Q: What does r2SCAN meta-GGA give for rhombohedral Cs3(CO3)F (space group R-3c)?
A: The magnetic moment is 0.0 Bohr magnetons per atom.

Q: What does r2SCAN meta-GGA give for monoclinic ReGe2 (space group C2/m)?
A: The magnetic moment is 0.0 Bohr magnetons per atom.

Task: estimate the r2SCAN meta-GGA result for cubic PdAg (space group Pm-3m).
Answer: magnetic moment 0.0 Bohr magnetons per atom

Task: estimate the r2SCAN meta-GGA result for famatinite-type Cu3SbSe4.
Answer: magnetic moment 0.0 Bohr magnetons per atom

Task: estimate the r2SCAN meta-GGA result for orthorhombic Nb3GaN (space group Cmcm).
Answer: magnetic moment 0.0 Bohr magnetons per atom

Q: What does r2SCAN+rVV10 give for trigonal Sr3Nb6O11 (space group P-3m1)?
A: The magnetic moment is 0.0 Bohr magnetons per atom.

Task: estimate the r2SCAN meta-GGA result for orthorhombic Y3HgC (space group Imma).
Answer: magnetic moment 0.0 Bohr magnetons per atom

Q: What does r2SCAN meta-GGA give for GdCu2 (space group Imma)?
A: The magnetic moment is 0.0 Bohr magnetons per atom.

Task: estimate the r2SCAN meta-GGA result for tetragonal ZrNb3C4 (space group I4/mmm).
Answer: magnetic moment 0.0 Bohr magnetons per atom

Q: What does r2SCAN meta-GGA give for hexagonal TcRu3 (space group P6_3/mmc)?
A: The magnetic moment is 0.0 Bohr magnetons per atom.

Q: What does r2SCAN meta-GGA give for cubic PdSnSe (space group P2_13)?
A: The magnetic moment is 0.0 Bohr magnetons per atom.

Q: What does r2SCAN0 give for orthorhombic Mg2SiO4 (dimagnesium silicate) (space group Cmc2_1)?
A: The magnetic moment is 0.0 Bohr magnetons per atom.

Q: What does r2SCAN meta-GGA give for orthorhombic ZrFeCo (space group Imma)?
A: The magnetic moment is 0.9 Bohr magnetons per atom.

Q: What does HSE06 hybrid DFT give for orthorhombic ZnInAsTe (space group Pmn2_1)?
A: The magnetic moment is 0.0 Bohr magnetons per atom.

Q: What does r2SCAN meta-GGA give for NdAlO3 (space group R-3c) (remark: 4f moments left out)?
A: The magnetic moment is 0.0 Bohr magnetons per atom.

Task: estimate the r2SCAN+rVV10 result for trigonal Gd2SnI2 (space group P-3m1).
Answer: magnetic moment 0.0 Bohr magnetons per atom